Formula, System, Method, Remark, Result
Si monovacancy near the SiO2/Si(001) interface (model 3), "Si side of interface 1, 0.5 Å in, site bound to 4 Si", HSE06, one site in one model; this method missed its lab check, isotropic Si-29 hyperfine coupling of the atom with the most spin (charge state -1) -389.8 MHz
N vacancy close to the Si3N4/Al0.25Ga0.75N interface for the two polar orientations of Al0.25Ga0.75N, "5.5 Å into a-Si3N4 from interface 1, where Si3N4 meets the metal-polar (0001) face of Al0.25Ga0.75N, site with 3 bonds to Si", HSE06, one site in one model; the defect moves or rebonds away from this site; this method missed its lab check, isotropic Si-29 hyperfine coupling of the atom with the most spin (charge state 0) -367.6 MHz
interstitial C near the interface of Si4O5N2 on Si(001), "0.7 Å into the Si from interface 2, bonded to 1 H + 3 Si at charge +2, bonded to 3 Si at charge -2", HSE06, one site in one model; its rebonding leaves an atom further out short of a bond; this method missed its lab check, isotropic Si-29 hyperfine coupling of the atom with the most spin (charge state -1) -226.2 MHz
C vacancy near the interface of Al2O3 on the (0001) face of 4H-SiC, "z = 5.9 Å on the 4H-SiC side of interface 2 (C-face (000-1) 4H-SiC against Al2O3), bonded to 4 Si atoms", HSE06, one site in one model; this method missed its lab check, isotropic Si-29 hyperfine coupling of the atom with the most spin (charge state +1) -174.7 MHz
substitutional N on the C site with added H near the SiO2/4H-SiC{0001} interface, "depth 3.9 Å in the 4H-SiC, SiO2 on Si-face (0001), interface 1", HSE06, one site in one model; this method missed its lab check, isotropic Si-29 hyperfine coupling of the atom with the most spin (charge state +1) -204.7 MHz
a Ge vacancy with added H near the interface of pseudomorphic Si0.5Ge0.5 on Si(001), 3.5 Å into the Si0.5Ge0.5 from interface 1, HSE06, one site in one model; this method missed its lab check, isotropic Si-29 hyperfine coupling of the atom with the most spin (charge state -2) -423.4 MHz
Si vacancy near the SiO2/Si0.5Ge0.5(001) interface (Si0.5Ge0.5 strained to Si), "depth in Si0.5Ge0.5 = 2.2 Å relative to interface 1, first-shell neighbours 2×Ge, 2×Si", HSE06, one site in one model; this method missed its lab check, isotropic Si-29 hyperfine coupling of the atom with the most spin (charge state -1) -305.0 MHz
interstitial H near the interface of SiO2 on Si0.75Ge0.25(110) strained to Si, "0.4 Å into the amorphous SiO2 from interface 1, bonded to 1 Si at charge +1, bonded to 1 Si at charge -1", HSE06, one site in one model; this method missed its lab check, isotropic Si-29 hyperfine coupling of the atom with the most spin (charge state 0) -241.3 MHz